| compound | system | method | remark | result |
|---|---|---|---|---|
| 2H-MoSe2 (P63/mmc) with I on 2.08% of the Se sites (6.7×10²⁰ cm⁻³) | bulk layered crystal, periodic array of neutral dopants, at the undoped r2SCAN+rVV10 lattice, no spin-orbit coupling | TASK on r2SCAN+rVV10 geometries | not checked against measurements; its carriers are neither clearly free nor bound | doping-induced valence band edge shift (aligned at the host cores) -0.018 eV; spectral weight P_Km(k) of the valence band edge state 99 %; I share of the VB edge 0.2 %; exchange splitting of the valence band maximum (minority minus majority spin) 0.031 eV |
| MgZnO2 (Pmc21) with Hf on 6.25% of the Zn sites (1.3×10²¹ cm⁻³) | ordered alloy, periodic array of neutral dopants, at the undoped r2SCAN lattice, no spin-orbit coupling | HSE06 on r2SCAN geometries | not checked against measurements | doping-induced valence band edge shift (aligned at the host cores) -0.071 eV; spectral weight P_Km(k) of the valence band edge state 82 %; Hf share of the VB edge 0.1 % |
| 4H polytype of SiC (P6₃mc) in which cadmium occupies 1.56% of the carbon sites (7.6×10²⁰ dopants per cm³) | uncharged dopants in a regular array, each on a hexagonal site next to 4 silicon atoms, r2SCAN lattice as before doping, 3m symmetry at the dopant, SOC ignored | r2SCAN | not checked against measurements | doping-induced valence band edge shift (aligned at the host cores) -0.101 eV; spectral weight P_Km(k) of the valence band edge state 87 %; Cd share of the VB edge 0.5 %; exchange splitting of the valence band maximum (minority minus majority spin) 0.017 eV; shift of the conduction band minimum on doping, referenced to the host atomic cores 0.057 eV; unfolded spectral weight of the conduction band minimum 87 % |
| P-4m2 Si3Ge with 7.5×10²⁰ Be atoms/cm³ occupying 6.25% of the Ge positions | chemically ordered alloy, periodic neutral impurities, r2SCAN lattice of the undoped host, spin-orbit coupling neglected | r2SCAN | not checked against measurements | doping-induced valence band edge shift (aligned at the host cores) 0.181 eV; spectral weight P_Km(k) of the valence band edge state 95 %; Be share of the VB edge 3.7 %; shift of the conduction band minimum on doping, referenced to the host atomic cores 0.118 eV; unfolded spectral weight of the conduction band minimum 94 %; Be contribution to the conduction band minimum 0.7 % |
| diamond (Fd-3m) with Te on 3.12% of the C sites (5.5×10²¹ cm⁻³) | periodic array of neutral dopants, at the undoped r2SCAN lattice, site symmetry 3m, no spin-orbit coupling | r2SCAN | not checked against measurements; another form is close in energy, and other methods may prefer it; its carriers are neither clearly free nor bound | doping-induced valence band edge shift (aligned at the host cores) 0.117 eV; spectral weight P_Km(k) of the valence band edge state 83 %; Te share of the VB edge 11 % |
| aluminum-doped ZnSe (F-43m) with a dopant concentration of 3.4×10²⁰ atoms/cm³ (1.56% of the zinc replaced) | neutral dopants arranged periodically, fixed undoped r2SCAN cell, without spin-orbit interaction | r2SCAN | not checked against measurements | doping-induced valence band edge shift (aligned at the host cores) -0.025 eV; spectral weight P_Km(k) of the valence band edge state 97 %; Al share of the VB edge 0.0 %; shift of the conduction band minimum on doping, referenced to the host atomic cores -0.037 eV; unfolded spectral weight of the conduction band minimum 99 %; Al contribution to the conduction band minimum 1.0 % |
| Zn2SnO4 (P4122) doped with W on 3.12% of the Zn sites (7.7×10²⁰ cm⁻³) | dopants: neutral and periodic, site neighbors: 6 O, lattice: undoped r2SCAN, site symmetry: 2, SOC: off | r2SCAN | not checked against measurements | doping-induced valence band edge shift (aligned at the host cores) -0.026 eV; spectral weight P_Km(k) of the valence band edge state 89 %; W share of the VB edge 0.1 %; exchange splitting of the valence band maximum (minority minus majority spin) 0.006 eV; shift of the conduction band minimum on doping, referenced to the host atomic cores -0.039 eV; unfolded spectral weight of the conduction band minimum 92 % |
| indium-doped GaP (F-43m) with a dopant concentration of 7.7×10²⁰ atoms/cm³ (3.12% of the gallium replaced) | neutral dopants arranged periodically, fixed undoped r2SCAN cell, without spin-orbit interaction | r2SCAN | not checked against measurements | doping-induced valence band edge shift (aligned at the host cores) 0.015 eV; spectral weight P_Km(k) of the valence band edge state 99 %; In share of the VB edge 1.2 %; shift of the conduction band minimum on doping, referenced to the host atomic cores 0.021 eV; unfolded spectral weight of the conduction band minimum 97 %; In contribution to the conduction band minimum 1.8 % |
| GaN (P63mc) with Ti on 6.25% of the Ga sites (2.7×10²¹ cm⁻³) | periodic array of neutral dopants, at the undoped r2SCAN lattice, site symmetry m, no spin-orbit coupling | HSE06 on r2SCAN geometries | not checked against measurements; another form is close in energy, and other methods may prefer it | doping-induced valence band edge shift (aligned at the host cores) -0.114 eV; spectral weight P_Km(k) of the valence band edge state 88 %; Ti share of the VB edge 0.9 %; exchange splitting of the valence band maximum (minority minus majority spin) 0.007 eV; shift of the conduction band minimum on doping, referenced to the host atomic cores 0.102 eV; unfolded spectral weight of the conduction band minimum 96 % |
| heavily scandium-doped GaN (P63mc, 2.78% of the gallium replaced, 1.2×10²¹ dopant atoms/cm³) | neutral dopants arranged periodically, fixed undoped r2SCAN cell, without spin-orbit interaction | TASK on r2SCAN geometries | not checked against measurements | doping-induced valence band edge shift (aligned at the host cores) -0.053 eV; spectral weight P_Km(k) of the valence band edge state 97 %; Sc share of the VB edge 0.8 %; shift of the conduction band minimum on doping, referenced to the host atomic cores 0.062 eV; unfolded spectral weight of the conduction band minimum 98 %; Sc contribution to the conduction band minimum 0.4 % |
| Ta-doped InGaZnO4 (R3m, 11.1% of Ga sites substituted, 1.4×10²¹ cm⁻³) | layered Ga/Zn ordering, periodically repeated neutral impurities of C_s symmetry, r2SCAN lattice of the pure host crystal, spin-orbit coupling not included | r2SCAN | not checked against measurements; another form is close in energy, and other methods may prefer it | doping-induced valence band edge shift (aligned at the host cores) -0.107 eV; spectral weight P_Km(k) of the valence band edge state 91 %; Ta share of the VB edge 0.2 %; shift of the conduction band minimum on doping, referenced to the host atomic cores -0.032 eV; unfolded spectral weight of the conduction band minimum 98 %; Ta contribution to the conduction band minimum 1.1 % |
| zinc-doped BAs (F-43m) with a dopant concentration of 5.7×10²⁰ atoms/cm³ (1.56% of the boron replaced) | neutral dopants arranged periodically, fixed undoped r2SCAN cell, without spin-orbit interaction | r2SCAN | not checked against measurements | doping-induced valence band edge shift (aligned at the host cores) 0.168 eV; spectral weight P_Km(k) of the valence band edge state 83 %; Zn share of the VB edge 4.6 %; shift of the conduction band minimum on doping, referenced to the host atomic cores 0.036 eV; unfolded spectral weight of the conduction band minimum 98 %; Zn contribution to the conduction band minimum 0.6 % |
| P-4m2 InAlP2 with 6.8×10²⁰ Si atoms/cm³ occupying 6.25% of the In positions | chemically ordered alloy, periodic neutral impurities, r2SCAN lattice of the undoped host, spin-orbit coupling neglected | TASK on r2SCAN geometries | not checked against measurements | doping-induced valence band edge shift (aligned at the host cores) -0.050 eV; spectral weight P_Km(k) of the valence band edge state 96 %; Si share of the VB edge 0.3 %; shift of the conduction band minimum on doping, referenced to the host atomic cores -0.121 eV; unfolded spectral weight of the conduction band minimum 91 %; Si contribution to the conduction band minimum 5.6 % |
| SiGe (F-43m) with V on 3.12% of the Si sites (7.3×10²⁰ cm⁻³) | ordered alloy, periodic array of neutral dopants, at the undoped r2SCAN lattice, no spin-orbit coupling | HSE06 on r2SCAN geometries | not checked against measurements | doping-induced valence band edge shift (aligned at the host cores) -0.028 eV; spectral weight P_Km(k) of the valence band edge state 89 %; V share of the VB edge 9.2 %; shift of the conduction band minimum on doping, referenced to the host atomic cores 0.038 eV; unfolded spectral weight of the conduction band minimum 84 %; V contribution to the conduction band minimum 8.9 % |
| Zn2SnO4 (P4122) with Sb replacing 12.5% of the Zn atoms, i.e. 3.1×10²¹ Sb atoms per cm³ | dopants: neutral and periodic, site neighbors: 4 O, lattice: undoped r2SCAN, site symmetry: 2, SOC: off | LAK on r2SCAN geometries | not checked against measurements; its carriers are neither clearly free nor bound | doping-induced valence band edge shift (aligned at the host cores) -0.072 eV; spectral weight P_Km(k) of the valence band edge state 86 %; Sb share of the VB edge 0.5 % |
| α-Ga2O3 (R-3c) with Mo on 3.12% of the Ga sites (1.3×10²¹ cm⁻³) | periodic array of neutral dopants, at the undoped r2SCAN lattice, no spin-orbit coupling | HSE06 on r2SCAN geometries | not checked against measurements | doping-induced valence band edge shift (aligned at the host cores) -0.036 eV; spectral weight P_Km(k) of the valence band edge state 96 %; Mo share of the VB edge 0.1 %; exchange splitting of the valence band maximum (minority minus majority spin) 0.014 eV; shift of the conduction band minimum on doping, referenced to the host atomic cores 0.100 eV; unfolded spectral weight of the conduction band minimum 97 % |
| vanadium-doped SiGe (F-43m) with a dopant concentration of 3.7×10²⁰ atoms/cm³ (1.56% of the germanium replaced) | chemically ordered alloy, periodic neutral impurities, r2SCAN lattice of the undoped host, spin-orbit coupling neglected | r2SCAN | not checked against measurements | doping-induced valence band edge shift (aligned at the host cores) -0.030 eV; spectral weight P_Km(k) of the valence band edge state 93 %; V share of the VB edge 6.4 %; exchange splitting of the valence band maximum (minority minus majority spin) 0.062 eV; shift of the conduction band minimum on doping, referenced to the host atomic cores 0.031 eV; unfolded spectral weight of the conduction band minimum 90 % |
| bromine-doped 2H-MoTe2 (P63/mmc) at a doping level of 2.6×10²⁰ atoms/cm³ (1% Te-site substitution) | bulk van der Waals crystal, ordered neutral dopants, lattice fixed at undoped-host r2SCAN+rVV10 values, m (Cs) site, without spin-orbit coupling | TASK on r2SCAN+rVV10 geometries | not checked against measurements; another form is close in energy, and other methods may prefer it | doping-induced valence band edge shift (aligned at the host cores) -0.009 eV; spectral weight P_Km(k) of the valence band edge state 99 %; Br share of the VB edge 0.1 %; exchange splitting of the valence band maximum (minority minus majority spin) 0.013 eV; shift of the conduction band minimum on doping, referenced to the host atomic cores -0.006 eV; unfolded spectral weight of the conduction band minimum 91 % |
| nitrogen-doped CdTe (F-43m) with a dopant concentration of 9.0×10²⁰ atoms/cm³ (6.25% of the tellurium replaced) | periodically repeated neutral impurity, at the pure host's r2SCAN+rVV10 lattice constants, SOC not included | LAK on r2SCAN geometries | not checked against measurements | doping-induced valence band edge shift (aligned at the host cores) 0.005 eV; spectral weight P_Km(k) of the valence band edge state 91 %; N share of the VB edge 4.5 %; shift of the conduction band minimum on doping, referenced to the host atomic cores -0.380 eV; unfolded spectral weight of the conduction band minimum 84 %; N contribution to the conduction band minimum 4.3 % |
| zinc-doped InSb (F-43m) with a dopant concentration of 4.5×10²⁰ atoms/cm³ (3.12% of the indium replaced) | periodically repeated neutral impurity, at the pure host's r2SCAN+rVV10 lattice constants, SOC not included | r2SCAN | not checked against measurements | doping-induced valence band edge shift (aligned at the host cores) 0.044 eV; spectral weight P_Km(k) of the valence band edge state 99 %; Zn share of the VB edge 0.8 %; shift of the conduction band minimum on doping, referenced to the host atomic cores 0.046 eV; unfolded spectral weight of the conduction band minimum 100 %; Zn contribution to the conduction band minimum 1.1 % |
| Zn2SnO4 (P4122) with Sb replacing 12.5% of the Sn atoms, i.e. 1.5×10²¹ Sb atoms per cm³ | neutral dopants arranged periodically, fixed undoped r2SCAN cell, without spin-orbit interaction | LAK on r2SCAN geometries | not checked against measurements | doping-induced valence band edge shift (aligned at the host cores) -0.059 eV; spectral weight P_Km(k) of the valence band edge state 99 %; Sb share of the VB edge 0.1 %; shift of the conduction band minimum on doping, referenced to the host atomic cores -0.156 eV; unfolded spectral weight of the conduction band minimum 98 %; Sb contribution to the conduction band minimum 6.0 % |
| P-3m1 HfS2 doped with 6.2×10^20 cm^-3 V on Hf sites (4.17% substitution) | layered bulk crystal, periodic neutral dopants, pristine r2SCAN+rVV10 cell, no SOC | LAK on r2SCAN+rVV10 geometries | not checked against measurements | doping-induced valence band edge shift (aligned at the host cores) 0.021 eV; spectral weight P_Km(k) of the valence band edge state 99 %; V share of the VB edge 0.4 %; exchange splitting of the valence band maximum (minority minus majority spin) -0.009 eV; shift of the conduction band minimum on doping, referenced to the host atomic cores 0.001 eV; unfolded spectral weight of the conduction band minimum 73 % |
| F_O-doped MgZnO2 (Pmc21) at 3.12% site fraction, 1.3×10²¹ F/cm³ | ordered alloy, periodic array of neutral dopants, site beside 2 Mg and 2 Zn, at the undoped r2SCAN lattice, site symmetry m, no spin-orbit coupling | LAK on r2SCAN geometries | not checked against measurements; another form is close in energy, and other methods may prefer it | doping-induced valence band edge shift (aligned at the host cores) -0.039 eV; spectral weight P_Km(k) of the valence band edge state 90 %; F share of the VB edge 0.0 %; shift of the conduction band minimum on doping, referenced to the host atomic cores -0.121 eV; unfolded spectral weight of the conduction band minimum 98 %; F contribution to the conduction band minimum 1.1 % |
| β-Ga2O3 (C2/m) with V on 1.67% of the Ga sites (6.3×10²⁰ cm⁻³) | periodic array of neutral dopants, site beside 6 O, at the undoped r2SCAN lattice, no spin-orbit coupling | LAK on r2SCAN geometries | not checked against measurements | doping-induced valence band edge shift (aligned at the host cores) -0.006 eV; spectral weight P_Km(k) of the valence band edge state 100 %; V share of the VB edge 0.0 %; exchange splitting of the valence band maximum (minority minus majority spin) 0.001 eV; shift of the conduction band minimum on doping, referenced to the host atomic cores 0.045 eV; unfolded spectral weight of the conduction band minimum 98 % |